DFT results

Calculations on NiSbO4 (I41md) with DFT (r2SCAN) yield a maximum atomic magnetic moment μ_max of 1.01 μ_B, a net magnetization of 0.19 T, a magnitude of the spin polarisation of the Fermi-level density of states of 100 % and an energy of the lowest non-ferromagnetic order relative to the ferromagnetic state of 48 meV per magnetic atom.
With DFT (r2SCAN), we obtain for Ta₃V₁₄S₃₂ (P3m1) (remark: the magnetic order is undecided) a maximum atomic magnetic moment μ_max of 1.79 μ_B, a net magnetization of 0.00 T, a magnitude of the spin polarisation of the Fermi-level density of states of 0.00 % and an energy of the lowest non-ferromagnetic order relative to the ferromagnetic state of -3 meV per magnetic atom.
Calculations on Ti2AgHg (P4/nmm) with DFT (r2SCAN) yield a maximum atomic magnetic moment μ_max of 1.06 μ_B, a net magnetization of 0.00 T, a magnitude of the spin polarisation of the Fermi-level density of states of 0.00 % and an energy of the lowest non-ferromagnetic order relative to the ferromagnetic state of -12.6 meV per magnetic atom.
With DFT (r2SCAN), we obtain for Co₃Ga₂B₃ (Cmcm) (remark: the magnetic order is undecided) a maximum atomic magnetic moment μ_max of 0.45 μ_B, a net magnetization of 0.00 T, a magnitude of the spin polarisation of the Fermi-level density of states of 0.00 % and an energy of the lowest non-ferromagnetic order relative to the ferromagnetic state of -3 meV per magnetic atom.